Simulation summary

Q: What does DFT (r2SCAN) give for ScZr3N5 (space group Cm)?
A: The heat of formation is -1.83 eV/atom.

Task: estimate the DFT (r2SCAN) result for ThTiO4 (space group I41/a).
Answer: heat of formation -3.74 eV/atom